Computed values

We ran HISS on NiGaAl (F-43m) and found that its min. optical phonon freq. at Γ (imag. as negative) is 212.9 cm-1. We ran Stillinger-Weber (force field) on greenockite (cadmium(II) sulfide) (-1% uniaxial strain parallel to [0001]) and found that its strain energy is 0.875 meV atom⁻¹ and its uniaxial stress (tension positive) is -1.122 GPa. When SrAuBi (Cmc21) is calculated with HSE06, the calculated energy band gap is 0.00 eV. We ran r2SCAN on W3PN2 (R32) and found that its crystallographic density D_x is 14.16 g/cm³, its average nearest-neighbor distance ⟨d_NN⟩ is 2.186 Å, its a is 5.248 Å, its cell length c is 9.004 Å, its mean bond length at the N site for 6-fold coordination is 2.283 Å and its mean bond length at the P site for 6-fold coordination is 2.354 Å. We ran r2SCAN on RbK2ReO4 (I-4) (under 10 GPa pressure) and found that its static ε_r is 6.1. We ran r²SCAN+D3(BJ)-ATM on FrOsF6 (R-3m) (biaxially strained by +2% in the (10-10) plane) and found that its atomic volume is 19.8 Å³/atom. When Bi2OS2 (P4/nmm) (+3% biaxial strain in the (110) plane) is calculated with rVV10, the atomic volume is 23.9 Å³/atom. We ran PBEsol on Zr3Ti3Ge2As (P-62m) and found that its C33 is 206.5 GPa, its C44 is 103.4 GPa, its VRH Poisson's ratio is 0.252, its speed of sound (longitudinal, polycrystalline) is 6.226 km s⁻¹, its polycrystalline transverse sound velocity is 3.583 km s⁻¹ and its Debye temperature Θ_D from the average sound velocity is 456.5 K. When TiRuPtAl (P4mm) is calculated with PET-OMAD-S (machine-learned potential), the bulk modulus is 203 GPa. When V4MoAl (P4/mmm) (under 2 GPa pressure) is calculated with PBEsol+SOC, the D(E) averaged from about 0.2 eV below to about 0.2 eV above E_F is 0.811 states/eV per atom. We ran MS2 on ordered W0.5Mo0.5Pt (Cmmm) and found that its D(E) averaged from about 0.2 eV below to about 0.2 eV above E_F is 0.748 states/eV per atom and its average v_F is 3.970 10⁵ m/s. When AuTi2As3 (P-4m2) is calculated with OFR2, the calculated energy band gap is 0.00 eV. We ran PBEsol on ZrZnGe2 (P4/nmm) and found that its bulk modulus is 117 GPa. When B4PAsSb2 (Pmm2) (under 6 GPa pressure) is calculated with r2SCAN, the min. optical phonon freq. at Γ (imag. as negative) is 113.4 cm-1, the κ_l,avg (300 K) is 178.2 W/mK and the direction-averaged lattice contribution to the thermal conductivity at 300 K with every element isotopically pure is 217.8 W/mK. We ran PBEsol on SrZrPd2 (P4/mmm) (biaxially strained by -1.5% in the (001) plane) and found that its D(E) averaged from about 0.2 eV below to about 0.2 eV above E_F is 0.668 states/eV per atom, its average v_F is 4.072 10⁵ m/s, its strain energy is 4.345 meV atom⁻¹ and its direction-averaged in-plane stress σ_ip (positive for tension) is -2.161 GPa. When InGaPBi (P3m1) is calculated with r²SCAN+SOC, the E_f is -0.16 eV per atom. We ran TASK on Hg3ZnS3Te (R3m) and found that its m_h* (harmonic average over directions) is 0.226 m_0. When AgCuCdSiSe4 (I-4) is calculated with HSE06, the E_f is -0.50 eV per atom. When Li5Cd4 (P-3m1) is calculated with MACE-MPA-0 (machine-learned potential), the E_f is -0.25 eV per atom. When ordered Ta1.5Nb0.5Cr (P4/mmm) is calculated with MS-PBEl, the E_f is 0.04 eV per atom. When Mn2FeOsSi8 (I4/mmm) is calculated with PBEsol, the D(E) averaged from about 0.4 eV below to about 0.4 eV above E_F is 0.455 states/eV per atom, the G_VRH is 122.8 GPa, the Hill-averaged Young's modulus is 303.5 GPa, the maximum zone-centre phonon frequency ω_max of the modelled cell is 543.2 cm-1, the VRH Poisson's ratio is 0.235 and the speed of sound (longitudinal, polycrystalline) is 7.590 km s⁻¹. When Ag2CdSnSTe3 (Cm) (-2% uniaxial strain parallel to [010]) is calculated with r2SCAN, the min. optical phonon freq. at Γ (imag. as negative) is 27.54 cm-1. We ran HSE12s on FeCo4Ga3 (P4/mmm) (remark: doubtful) and found that its atomic volume is 13.6 Å³/atom. We ran PBEsol on ordered Mg0.4Zn0.6Se0.8Te0.2 (R3m) (-3.6% uniaxial strain parallel to [1-100]) and found that its strain energy is 6.029 meV atom⁻¹ and its uniaxial stress (tension positive) is -2.077 GPa. When ordered CdSe0.5Te0.5 (P4/mmm) is calculated with vdW-DF2, the E_f is -0.39 eV per atom. We ran r2SCAN on Y2Ir2Ga (Immm) and found that its min. optical phonon freq. at Γ (imag. as negative) is 83.01 cm-1. We ran r2SCAN on LiGeNO (R3m) and found that its electron effective mass is 0.29 m_0. We ran HSE06 on Ta4W2Mo3 (P-3m1) (remark: doubtful: it includes the strain energy of another functional's geometry) and found that its E_f is -0.16 eV per atom. When Y2ZnNiB2N2 (P-4m2) is calculated with PBEsol, the min. optical phonon freq. at Γ (imag. as negative) is 141.4 cm-1, the phonon-induced electrical resistivity parallel to the basal plane at 300 K is 16.41 μΩ cm, the c-axis resistivity due to electron-phonon scattering at 300 K is 31.95 μΩ cm, the EPC constant λ is 0.430 and the 300 K electron mean free path is 6.590 nm. When YOs2GeAs (I4mm) is calculated with MACE-MPA-0 (machine-learned potential), the E_f is -0.43 eV per atom. We ran HSE06 on titania (TiO2) (P21/c) and found that its Ti-site bond length averaged over the 4 nearest neighbours is 1.800 Å. We ran PBEsol on BaCaBiF (P4/nmm) and found that its E_f is -2.00 eV per atom.